pair of neutral Ni and Te atoms in vacuum, ΔE = E_pair − ΣE_atom, lowest electronic state identified
functional: scalar-relativistic CCSD(T)
remark: not checked against measurements
interaction energy (1.2 Å apart): 60.40 eV
interaction energy (1.3 Å apart): 37.86 eV
interaction energy (1.4 Å apart): 22.99 eV
interaction energy (1.5 Å apart): 13.49 eV
interaction energy (1.6 Å apart): 7.347 eV

pair of neutral Li and B atoms in vacuum, ΔE = E_pair − ΣE_atom, lowest electronic state identified
functional: scalar-relativistic MP2
remark: not checked against measurements
interaction energy (0.05 Å apart): 3294.6 eV
interaction energy (0.07 Å apart): 2136.7 eV
interaction energy (0.1 Å apart): 1314.3 eV
interaction energy (0.125 Å apart): 954.9 eV
interaction energy (0.15 Å apart): 727.4 eV
interaction energy (0.2 Å apart): 458.6 eV

pair of neutral As and Hg atoms in vacuum, ΔE = E_pair − ΣE_atom, lowest electronic state identified
functional: scalar-relativistic r2SCAN
remark: not checked against measurements
interaction energy (0.35 Å apart): 9081.5 eV
interaction energy (0.4 Å apart): 6255.0 eV
interaction energy (0.45 Å apart): 4420.6 eV
interaction energy (0.5 Å apart): 3155.0 eV
interaction energy (0.6 Å apart): 1664.8 eV
interaction energy (0.7 Å apart): 948.2 eV

pair of neutral Ga and Se atoms in vacuum, ΔE = E_pair − ΣE_atom, lowest electronic state identified
functional: scalar-relativistic Hartree-Fock
remark: not checked against measurements
interaction energy (2 Å apart): -1.270 eV

pair of neutral Be and Rh atoms in vacuum, ΔE = E_pair − ΣE_atom, lowest electronic state identified
functional: scalar-relativistic r2SCAN
remark: not checked against measurements
interaction energy (0.4 Å apart): 730.6 eV
interaction energy (0.45 Å apart): 524.5 eV
interaction energy (0.5 Å apart): 385.8 eV
interaction energy (0.6 Å apart): 220.8 eV
interaction energy (0.7 Å apart): 130.8 eV
interaction energy (0.8 Å apart): 77.57 eV

pair of neutral K and Pt atoms in vacuum, ΔE = E_pair − ΣE_atom, lowest electronic state identified
functional: scalar-relativistic ωB97M-V
remark: not checked against measurements; lacks spin-orbit coupling, which matters here
interaction energy (1 Å apart): 145.5 eV
interaction energy (1.1 Å apart): 91.80 eV
interaction energy (1.2 Å apart): 58.26 eV
interaction energy (1.3 Å apart): 36.72 eV
interaction energy (1.4 Å apart): 22.75 eV
interaction energy (1.5 Å apart): 13.71 eV

pair of neutral Li and Ca atoms in vacuum, ΔE = E_pair − ΣE_atom, lowest electronic state identified
functional: scalar-relativistic LDA
remark: not checked against measurements
interaction energy (0.7 Å apart): 77.93 eV
interaction energy (0.8 Å apart): 52.97 eV
interaction energy (0.9 Å apart): 35.89 eV
interaction energy (1 Å apart): 24.20 eV
interaction energy (1.1 Å apart): 16.39 eV
interaction energy (1.2 Å apart): 11.28 eV

pair of neutral Te and W atoms in vacuum, ΔE = E_pair − ΣE_atom, lowest electronic state identified
functional: scalar-relativistic r2SCAN
remark: not checked against measurements
interaction energy (0.4 Å apart): 8357.6 eV
interaction energy (0.45 Å apart): 5774.9 eV
interaction energy (0.5 Å apart): 4123.1 eV
interaction energy (0.6 Å apart): 2255.8 eV
interaction energy (0.7 Å apart): 1290.3 eV
interaction energy (0.8 Å apart): 761.9 eV

pair of neutral Ne and Pt atoms in vacuum, ΔE = E_pair − ΣE_atom, lowest electronic state identified
functional: scalar-relativistic MP2
remark: not checked against measurements; lacks spin-orbit coupling, which matters here
interaction energy (1.5 Å apart): 7.052 eV
interaction energy (1.6 Å apart): 4.247 eV
interaction energy (1.8 Å apart): 1.613 eV
interaction energy (2 Å apart): 0.764 eV
interaction energy (2.2 Å apart): 0.525 eV
interaction energy (2.4 Å apart): 0.245 eV

pair of neutral N and Os atoms in vacuum, ΔE = E_pair − ΣE_atom, lowest electronic state identified
functional: scalar-relativistic CCSD(T)
remark: not checked against measurements
interaction energy (0.6 Å apart): 435.9 eV
interaction energy (0.7 Å apart): 241.0 eV

an isolated pair of neutral Co and La atoms, lowest electronic state found, relative to the separate atoms
functional: scalar-relativistic ωB97M-V
remark: not checked against measurements
interaction energy (0.7 Å apart): 679.5 eV
interaction energy (0.8 Å apart): 397.6 eV
interaction energy (0.9 Å apart): 230.9 eV
interaction energy (1 Å apart): 134.3 eV
interaction energy (1.1 Å apart): 78.60 eV
interaction energy (1.2 Å apart): 45.89 eV

pair of neutral K and Ag atoms in vacuum, ΔE = E_pair − ΣE_atom, lowest electronic state identified
functional: scalar-relativistic MP2
remark: not checked against measurements
interaction energy (1.3 Å apart): 35.81 eV
interaction energy (1.4 Å apart): 23.67 eV
interaction energy (1.5 Å apart): 15.58 eV
interaction energy (1.6 Å apart): 10.19 eV
interaction energy (1.8 Å apart): 4.149 eV
interaction energy (2 Å apart): 1.277 eV

pair of neutral He and Pd atoms in vacuum, ΔE = E_pair − ΣE_atom, lowest electronic state identified
functional: scalar-relativistic r2SCAN
remark: not checked against measurements
interaction energy (0.07 Å apart): 10769.6 eV
interaction energy (0.1 Å apart): 6256.2 eV
interaction energy (0.125 Å apart): 4314.3 eV
interaction energy (0.15 Å apart): 3126.1 eV
interaction energy (0.2 Å apart): 1837.0 eV
interaction energy (0.25 Å apart): 1193.3 eV

pair of neutral Ag and Re atoms in vacuum, ΔE = E_pair − ΣE_atom, lowest electronic state identified
functional: scalar-relativistic ωB97M-V
remark: not checked against measurements
interaction energy (0.4 Å apart): 7889.4 eV
interaction energy (0.45 Å apart): 5449.6 eV
interaction energy (0.5 Å apart): 3862.3 eV
interaction energy (0.6 Å apart): 2093.8 eV
interaction energy (0.7 Å apart): 1199.4 eV
interaction energy (0.8 Å apart): 699.7 eV

an isolated pair of neutral K and In atoms, lowest electronic state found, relative to the separate atoms
functional: scalar-relativistic Hartree-Fock
remark: not checked against measurements
interaction energy (2 Å apart): 5.522 eV
interaction energy (2.2 Å apart): 3.104 eV
interaction energy (2.4 Å apart): 1.739 eV
interaction energy (2.6 Å apart): 0.967 eV
interaction energy (2.8 Å apart): 0.537 eV
interaction energy (3 Å apart): 0.148 eV

an isolated pair of neutral P and Kr atoms, lowest electronic state found, relative to the separate atoms
functional: scalar-relativistic CCSD(T)
remark: not checked against measurements
interaction energy (0.5 Å apart): 1111.1 eV
interaction energy (0.6 Å apart): 623.4 eV
interaction energy (0.7 Å apart): 377.2 eV
interaction energy (0.8 Å apart): 245.4 eV
interaction energy (0.9 Å apart): 167.1 eV
interaction energy (1 Å apart): 114.8 eV

pair of neutral Li and Lu atoms in vacuum, ΔE = E_pair − ΣE_atom, lowest electronic state identified
functional: scalar-relativistic Hartree-Fock
remark: not checked against measurements
interaction energy (0.4 Å apart): 671.0 eV
interaction energy (0.45 Å apart): 481.9 eV
interaction energy (0.5 Å apart): 352.6 eV
interaction energy (0.6 Å apart): 200.2 eV
interaction energy (0.7 Å apart): 122.5 eV
interaction energy (0.8 Å apart): 79.02 eV

pair of neutral Mn and Hg atoms in vacuum, ΔE = E_pair − ΣE_atom, lowest electronic state identified
functional: scalar-relativistic CCSD(T)
remark: not checked against measurements
interaction energy (1.2 Å apart): 77.87 eV
interaction energy (1.3 Å apart): 53.19 eV
interaction energy (1.4 Å apart): 36.79 eV
interaction energy (1.5 Å apart): 25.43 eV
interaction energy (1.6 Å apart): 17.45 eV
interaction energy (1.8 Å apart): 8.255 eV

an isolated pair of neutral O and Sr atoms, lowest electronic state found, relative to the separate atoms
functional: scalar-relativistic CCSD(T)
remark: not checked against measurements
interaction energy (0.45 Å apart): 868.7 eV
interaction energy (0.5 Å apart): 647.2 eV
interaction energy (0.6 Å apart): 377.5 eV
interaction energy (0.7 Å apart): 222.0 eV
interaction energy (0.8 Å apart): 128.7 eV
interaction energy (0.9 Å apart): 74.29 eV

pair of neutral Ar and Zr atoms in vacuum, ΔE = E_pair − ΣE_atom, lowest electronic state identified
functional: scalar-relativistic PBE0
remark: not checked against measurements
interaction energy (1.2 Å apart): 60.67 eV
interaction energy (1.3 Å apart): 41.51 eV
interaction energy (1.4 Å apart): 28.71 eV
interaction energy (1.5 Å apart): 19.94 eV
interaction energy (1.6 Å apart): 13.81 eV
interaction energy (1.8 Å apart): 6.442 eV

pair of neutral Sr and Cs atoms in vacuum, ΔE = E_pair − ΣE_atom, lowest electronic state identified
functional: scalar-relativistic CCSD(T)
remark: not checked against measurements; less sure, as one determinant describes the pair poorly
interaction energy (0.6 Å apart): 1739.0 eV

pair of neutral C and V atoms in vacuum, ΔE = E_pair − ΣE_atom, lowest electronic state identified
functional: scalar-relativistic PBE0
remark: not checked against measurements
interaction energy (1.4 Å apart): -2.810 eV

pair of neutral B and S atoms in vacuum, ΔE = E_pair − ΣE_atom, lowest electronic state identified
functional: scalar-relativistic CCSD(T)
remark: not checked against measurements
interaction energy (0.7 Å apart): 91.75 eV
interaction energy (0.8 Å apart): 58.95 eV
interaction energy (0.9 Å apart): 35.71 eV
interaction energy (1 Å apart): 19.44 eV
interaction energy (1.1 Å apart): 8.692 eV
interaction energy (1.2 Å apart): 1.955 eV

pair of neutral Ne and W atoms in vacuum, ΔE = E_pair − ΣE_atom, lowest electronic state identified
functional: scalar-relativistic MP2
remark: not checked against measurements
interaction energy (0.7 Å apart): 327.9 eV

pair of neutral C and Sn atoms in vacuum, ΔE = E_pair − ΣE_atom, lowest electronic state identified
functional: scalar-relativistic PBE0
remark: not checked against measurements
interaction energy (0.15 Å apart): 9860.0 eV
interaction energy (0.2 Å apart): 5775.0 eV
interaction energy (0.25 Å apart): 3606.8 eV
interaction energy (0.3 Å apart): 2364.4 eV
interaction energy (0.35 Å apart): 1626.8 eV
interaction energy (0.4 Å apart): 1168.0 eV

pair of neutral B and V atoms in vacuum, ΔE = E_pair − ΣE_atom, lowest electronic state identified
functional: scalar-relativistic MP2
remark: not checked against measurements
interaction energy (0.1 Å apart): 8465.9 eV
interaction energy (0.125 Å apart): 5946.4 eV
interaction energy (0.15 Å apart): 4387.2 eV
interaction energy (0.2 Å apart): 2588.4 eV
interaction energy (0.25 Å apart): 1622.1 eV
interaction energy (0.3 Å apart): 1065.8 eV

pair of neutral H and Ge atoms in vacuum, ΔE = E_pair − ΣE_atom, lowest electronic state identified
functional: scalar-relativistic PBE0
remark: not checked against measurements
interaction energy (0.25 Å apart): 421.5 eV
interaction energy (0.3 Å apart): 273.0 eV
interaction energy (0.35 Å apart): 185.5 eV
interaction energy (0.4 Å apart): 131.5 eV
interaction energy (0.45 Å apart): 96.49 eV
interaction energy (0.5 Å apart): 72.72 eV

an isolated pair of neutral Co and In atoms, lowest electronic state found, relative to the separate atoms
functional: scalar-relativistic PBE0
remark: not checked against measurements
interaction energy (2.2 Å apart): -0.909 eV

pair of neutral Ca and Sc atoms in vacuum, ΔE = E_pair − ΣE_atom, lowest electronic state identified
functional: scalar-relativistic LDA
remark: not checked against measurements
interaction energy (1.8 Å apart): 2.773 eV
interaction energy (2 Å apart): 0.887 eV
interaction energy (2.2 Å apart): 0.056 eV
interaction energy (2.4 Å apart): -0.360 eV
interaction energy (2.6 Å apart): -0.627 eV
interaction energy (2.8 Å apart): -0.785 eV

an isolated pair of neutral Sr and Ir atoms, lowest electronic state found, relative to the separate atoms
functional: scalar-relativistic r2SCAN
remark: not checked against measurements; lacks spin-orbit coupling, which matters here
interaction energy (1.1 Å apart): 141.2 eV
interaction energy (1.2 Å apart): 86.97 eV
interaction energy (1.3 Å apart): 53.09 eV
interaction energy (1.4 Å apart): 31.64 eV
interaction energy (1.5 Å apart): 18.04 eV
interaction energy (1.6 Å apart): 9.504 eV

pair of neutral Mg and Pd atoms in vacuum, ΔE = E_pair − ΣE_atom, lowest electronic state identified
functional: scalar-relativistic Hartree-Fock
remark: not checked against measurements
interaction energy (0.2 Å apart): 10071.1 eV
interaction energy (0.25 Å apart): 6178.4 eV
interaction energy (0.3 Å apart): 4050.6 eV
interaction energy (0.35 Å apart): 2814.5 eV
interaction energy (0.4 Å apart): 2024.0 eV
interaction energy (0.45 Å apart): 1459.6 eV

pair of neutral Al and Y atoms in vacuum, ΔE = E_pair − ΣE_atom, lowest electronic state identified
functional: scalar-relativistic r2SCAN
remark: not checked against measurements
interaction energy (1.8 Å apart): 4.362 eV
interaction energy (2 Å apart): 1.578 eV
interaction energy (2.2 Å apart): -0.052 eV
interaction energy (2.4 Å apart): -1.059 eV